the reaction MoOF4(g) + 19/9 CH3CH(CH3)OH(g) → Mo(s) + 2 CH3C(CH3)O(g) + 1/3 CO2(g) + 4/9 H2O(g) + 4 HF(g) / RPBE//rev-vdW-DF2 (remark: this method missed its lab check, putting depositions too far uphill) / ΔE_el for the reaction 2.83 eV / reaction free energy at 200 °C with each gas at 1 bar -0.01 eV / reaction free energy at 300 °C with each gas at 1 bar -0.54 eV / reaction free energy at 400 °C with each gas at 1 bar -1.08 eV